Simulation summary

## Mn2Fe4GeSi (P-4m2)
r²SCAN results
ratio of absorption cross-section to particle volume for a small sphere suspended in water at wavelengths of 400 to 700 nm: 15 μm²/μm³
ratio of absorption cross-section to particle volume for a small sphere suspended in water at wavelengths of 700 to 1350 nm: 6.0 μm²/μm³

## ZrNb4Mo (#12)
r²SCAN results
ratio of absorption cross-section to particle volume for a small sphere suspended in water at wavelengths of 400 to 700 nm: 12 μm²/μm³
ratio of absorption cross-section to particle volume for a small sphere suspended in water at wavelengths of 700 to 1350 nm: 3.8 μm²/μm³